Calculated properties

formula; system; method; remark; ¹⁷O C_Q [MHz]; asymmetry parameter η of the electric field gradient tensor
low-density amorphous structure of InGaZnO4 at 5.24 grams per cubic centimetre; "O atom (bonded to 1 In, 1 Ga and 1 Zn; 2.88 Å from the defect) at interstitial H (charge +1; as a hydroxyl; nearest metals Zn at 2.7 Å, Zn at 2.7 Å, Zn at 2.7 Å, Zn at 3.5 Å and In at 3.8 Å)"; r2SCAN; "such values missed their lab check; a learned potential made the glass"; 2.64; 0.70